{"formula": "Au1 Cu1 F6", "sg": "R-3", "xc": "r2SCAN shifted to the HSE06 gap", "calculated energy difference ΔE (absorption onset minus band gap) [eV]": 0.22, "direct absorption onset at α = 10 μm⁻¹ [eV]": 1.52, "direct optical absorption coefficient α at λ = 589 nm [per μm]": 57, "ideal PCE at 0.5 μm absorber thickness (direct transitions only) [%]": 26.3}
{"formula": "CaZn3Al2", "sg": "P6/mmm", "xc": "DFT-r2SCAN", "Drude plasma frequency [eV]": 5.51, "root mean square (RMS) electron velocity on the Fermi surface [×10⁵ m/s]": 8.36, "ρλ [×10⁻¹⁶ Ω m²]": 14.4, "ωp,min [eV]": 5.30, "largest principal plasma frequency [eV]": 5.90, "ρλ product along the best axis [×10⁻¹⁶ Ω m²]": 13.3}